{"formula": "A15 SnZr₃", "case": "(211) slab, Zr termination above ZrSn", "xc": "r2SCAN", "E_vac − EF [eV]": 3.61}